Formula  Case  Theory  Remark  Stable defect charge state q from VBM to CBM of Si [e]
a Si dangling bond (backed by three O) near the interface of SiO2 on Si(111) (model 2)  1.2 Å into the amorphous SiO2 from interface 1  r2SCAN meta-GGA  one site in one model; shallow levels aren't counted  0.00